Simulation summary

According to rev-vdW-DF2, an ordered monolayer of the carboxylic acid C12H25NO2 (R-COOH → RCOO* + ½ H2, R = 11-aminoundecyl) on clean Ag(111) (areal density 3.97 nm⁻², 2-molecule supercell) (remark: this kind of calculation missed its lab check) has a monolayer thickness (from the uncoated surface's top atom to the molecules', not counting H) of 12.3 Å.
At the rev-vdW-DF2 level, an ordered monolayer of the alcohol C18H38O (R-OH → RO* + ½ H2, R = octadecyl) on bare Ta(110) (4.35 molecules per nm², 1 per cell) (remark: this kind of calculation missed its lab check) shows a monolayer thickness (from the uncoated surface's top atom to the molecules', not counting H) of 19.9 Å.
According to rev-vdW-DF2, an ordered monolayer of the phosphonic acid C6H6F9O3P (R-PO(OH)2 → RPO3H* + ½ H2, R = 1H,1H,2H,2H-perfluorohexyl) on clean Ru(0001) (areal density 2.27 nm⁻², 1-molecule supercell) (remark: this kind of calculation missed its lab check) has a monolayer thickness (from the uncoated surface's top atom to the molecules', not counting H) of 8.8 Å.